DFT-HSE06 run on AgHg2InBr4 (P1) finished: computed band gap = 1.50 eV
DFT-HSE06 run on lanthanum sesquitelluride (Pnma) finished: computed band gap = 0.55 eV; vs observed: La2Te3 (I-43d): band gap 1.4 eV